DFT results

Q: What does TASK give for an O vacancy with added H near the interface of amorphous Al2O3 on amorphous InGa3Zn2O8 (0.3 Å into the amorphous InGa3Zn2O8 from interface 1) (remark: one site in one model; one charge is only metastable; the glass itself may hold the carrier; the passivant doesn't stay bonded at the defect; its depth differs with its charge; the same calculation in HSE06 missed its lab check)?
A: The +2/+1 CTL referenced to the VBM of amorphous InGa₃Zn₂O₈ is -0.34 eV.

Q: What does DFT-HSE06 give for a Ga vacancy with added 2 H near the interface of amorphous HfO2 on amorphous InGa3Zn2O8 (3.0 Å into the amorphous InGa3Zn2O8 from interface 1) (remark: one site in one model; a metastable level; the glass itself may hold the carrier; includes a wider rearrangement of the stack; this method missed its lab check)?
A: The 0/-1 CTL referenced to the VBM of amorphous InGa₃Zn₂O₈ is 0.96 eV.